First-principles data

1. monoclinic HfO2 [P21/c], Sn on Hf's site next to a vacancy of O, on the O site with 3 Hf neighbours at a mean 2.08 Å, net spin 0 μB at charge 0 and 1 μB at charge -1: HSE06 hybrid DFT (remark: such barriers missed their lab check, and real ones can be far lower) classical capture barrier from the configuration-coordinate curves (electron capture at charge 0) 0.00 eV, Marcus capture barrier (electron capture at charge 0) 0.00 eV